{"compound": "(11-20)-oriented In2GaP3 surface", "space_group": "P3m1", "system": "6.1 Å film", "method": "optB88-vdW", "electron affinity [eV]": 4.70}
{"compound": "BN", "space_group": "P-6m2", "system": "sheet, 3 layers", "lab value": "BN (cubic, F-43m): electron affinity -0.3 eV", "method": "DFT (LDA)", "electron affinity [eV]": 1.83}
{"compound": "(110)-oriented chalcopyrite silver gallium ditelluride surface", "system": "4.5 Å film", "method": "r2SCAN+D3(BJ)", "electron affinity [eV]": 3.66}
{"compound": "CsI", "system": "(001) film, about 8 Å thick, with K for the outermost Cs", "method": "DFT (PBE)", "electron affinity [eV]": 1.96}
{"compound": "ordered In0.5Ga0.5Se", "space_group": "C2/m", "system": "nanosheet, 4 layers", "method": "PBE+D3(BJ)", "electron affinity [eV]": 4.39}
{"compound": "(11-20)-oriented ordered Mg0.2Zn0.8S surface", "space_group": "R3m", "system": "3.9 Å film", "method": "HSEsol", "electron affinity [eV]": 2.84}
{"compound": "(110)-oriented aluminium arsenide surface", "system": "16.2 Å film", "lab value": "AlAs (F-43m): electron affinity 3.5 eV (300 K)", "method": "PBEsol+D3(BJ)-ATM", "electron affinity [eV]": 4.48}
{"compound": "(010)-oriented ordered Sn0.5Si0.5O2 surface", "space_group": "Cmmm", "system": "6.5 Å film", "method": "HSE06@PBE", "electron affinity [eV]": 5.68}
{"compound": "(11-20)-oriented CsLuS2 surface", "space_group": "P6_3/mmc", "system": "7.9 Å film", "method": "PBEsol+D3", "electron affinity [eV]": 1.51}
{"compound": "(100)-oriented In2AlSb3 surface", "space_group": "I-4m2", "system": "6.9 Å film", "method": "DFT (r2SCAN)", "electron affinity [eV]": 4.53}
{"compound": "ordered InTe0.5Se0.5", "space_group": "R3m", "system": "nanosheet, 1 layer", "method": "PBE+D3", "remark": "doubtful", "electron affinity [eV]": 4.42}
{"compound": "ordered W0.5Mo0.5Te2", "space_group": "C2/m", "system": "nanosheet, 2 layers", "method": "HSE06@PBE", "electron affinity [eV]": 3.42}